DFT results

Task: estimate the r2SCAN result for neutral $\mathrm{Na_{i}}$ in Cl$_6$InNa$_3$ (R$\bar{3}$) (30-atom host supercell).
Answer: total spin moment per cell 0.996 Bohr magnetons and maximum spin magnetic moment on a single atom 0.424 Bohr magnetons

Task: estimate the PBEsol result for $\mathrm{Pd_{Co}}$ in AlCoMn$_2$ (F$\bar{4}$3m) (1 out of 8) (remark: doubtful).
Answer: total spin moment per cell 17 Bohr magnetons and maximum spin magnetic moment on a single atom 2.514 Bohr magnetons